DFT results

ZrNb₃Si₂C₆ (P3m1), N replacing C (N_C) (site 5 of 6), N doping level: 4.17%; rSCAN; DOS near E_F (about ±0.4 eV): 0.263 states/eV per atom
RuO2 (P42/mnm), F substituting for O, 1 in 16; DFT (r2SCAN); DOS near E_F (about ±0.4 eV): 0.547 states/eV per atom
ZrTi2N3 (P-3m1), Nb substituting for Zr, 25% Nb; PBEsol+SOC; DOS near E_F (about ±0.4 eV): 0.410 states/eV per atom
In₅Bi (R3̄m); DFT (PBE); DOS near E_F (about ±0.4 eV): 0.403 states/eV per atom